formula; space group; functional; onset of direct absorption at 1 per μm [eV]; computed onset above band gap [eV]; onset of direct absorption at 10 per μm [eV]; direct absorption at 589 nm [per μm]; efficiency of an ideal solar cell 0.5 μm thick by direct absorption [%]
Sn₂Rb₂CsF₇; C2/m, No. 12; r²SCAN shifted to the HSE06 gap; 4.46; 0.27; 5.00; 0.00; 0.0
C2H12Fe2N2O10P2; P21/c; r²SCAN+U+rVV10 shifted to the HSE06 gap; 3.82; 0.04; 4.34; 0.00; 0.2
GaMnCsF₆; Imma, No. 74; r²SCAN+U shifted to the HSE06 gap; 5.60; 0.97; 8.69; 0.00; 0.0
SrCs₄F₆; R3̄c, No. 167; r²SCAN shifted to the HSE06 gap; 7.76; 0.20; 9.03; 0.00; 0.0